- infinite-layer SrCuO$_{2}$ (space group P4/mmm): derived from our DFT code (r2SCAN) and from harmonic phonons (PBEsol) ρc_v (PBEsol, harmonic, 298 K) 2.73 MJ/(m³·K)
- SmCo2Si2 (samarium cobalt silicide) (space group I4/mmm, #139): derived from VASP (r2SCAN) and from harmonic phonons (PBEsol) ρc_v (PBEsol, harmonic, 298 K) 2.42 MJ/(m³·K)
- TmCuNiMnO$_{6}$ (space group R3): derived from VASP (r2SCAN) and from harmonic phonons (PBEsol) ρc_v (PBEsol, harmonic, 298 K) 3.06 MJ/(m³·K)
- Gd$_{2}$NiCoO$_{6}$ (space group R-3): derived from our DFT code (r2SCAN+U) and from harmonic phonons (PBEsol) ρc_v (PBEsol, harmonic, 298 K) 3.10 MJ/(m³·K)
- NaLiF2 (space group R-3m): derived from our DFT code (r2SCAN) and from harmonic phonons (PBEsol) ρc_v (PBEsol, harmonic, 298 K) 3.61 MJ/(m³·K)